With r2SCAN on HSE06 geometries, we obtain for Ta on a lattice site (Ta$_{\mathrm{Ge}}$) in diamond-cubic germanium in Fd$\bar{3}$m (at the measured lattice, charge -1, spin 1, about Td symmetry, nucleus: Ge with 4 Ge at 2.44 to 2.45 Å, 6.19 Å from the atom with the most spin, mean of 12 alike) (remark: the isotropic part lacks core polarization) an isotropic ⁷³Ge hyperfine coupling a of -0.57 MHz and an axial ⁷³Ge hyperfine coupling b (A∥ = a + 2b) of -0.09 MHz.